First-principles data

| crystal | symmetry | method | formation energy [eV per atom] | measured |
|---|---|---|---|---|
| Ni4PtGa3 | Pmma | DFT-r2SCAN | -0.34 | - |
| Fe5CoPt4 | Pmmm | DFT-r2SCAN | -0.27 | - |
| KLiMn(CO3)(PO4) | P21 | r2SCAN+U | -2.21 | - |
| Ti4GaAlO2 | P-6m2 | DFT-r2SCAN | -1.60 | - |
| Ba2CaSe3 | P-3m1 | r2SCAN+rVV10 | -2.34 | - |
| BiScRuO6 | P-31c | DFT-r2SCAN | -1.82 | - |
| AgTeCl5 | Cc | r2SCAN+rVV10 | -0.71 | - |
| Ca2MnN2 | C2/m | DFT-r2SCAN | -0.95 | - |
| Ca3Pt8As | R3m | DFT-r2SCAN | -0.81 | - |
| Y2SbSe | Pmmn | r2SCAN+rVV10 | -1.73 | - |
| La3Ni7Ag2 | R-3m | DFT-r2SCAN | -0.19 | - |
| NiTc2O8 | P-3m1 | r2SCAN+U+rVV10 | -1.49 | - |
| Rb2UI2Cl4 | I4/mmm | r2SCAN+U | -1.95 | - |
| Y4Ni2SnGe4 | C2/m | DFT-r2SCAN | -0.84 | - |
| Ti5Nb2Co2Zn | P4/mbm | DFT-r2SCAN | -0.11 | - |
| TiMn3Pt12 | P4/mmm | DFT-r2SCAN | -0.63 | - |
| C14H19CrNO2S2 | P-1 | r2SCAN+rVV10 | -0.18 | - |
| PbSbO2At | Cmcm | DFT-r2SCAN | -1.15 | - |
| CsLiCoI4 | P21/m | r2SCAN+U+rVV10 | -1.02 | - |
| Fr2HgCl2F2 | I4/mmm | r2SCAN+rVV10 | -2.08 | - |
| HfTiNbPd | P4mm | DFT-r2SCAN | -0.33 | - |
| FeRh2B | Pnma | DFT-r2SCAN | -0.30 | - |
| Rb2LiMnCl6 | P-3m1 | r2SCAN+U+rVV10 | -1.86 | - |
| SrZn2AlGe | Imm2 | DFT-r2SCAN | -0.41 | - |
| RbTlNpSe3 | P21/m | r2SCAN+rVV10 | -1.33 | - |
| K3TiV2O8 | C2/m | r2SCAN+U | -2.58 | - |
| C3H9ClN4O7 | P-1 | r2SCAN+rVV10 | -0.38 | - |
| L12 HfPt3 | Pm-3m | DFT-r2SCAN | -1.15 | HfPt3 (P63/mmc): formation enthalpy = -513 kJ/mol (298 K) |
| RbMnBr4 | C2/c | r2SCAN+U+rVV10 | -1.25 | - |
| Co2Pt | C2/m | DFT-r2SCAN | -0.08 | - |
| Ca2Ni4GeSi | P-3m1 | DFT-r2SCAN | -0.49 | - |
| Ba3InAl2O8 | C2/m | DFT-r2SCAN | -2.79 | - |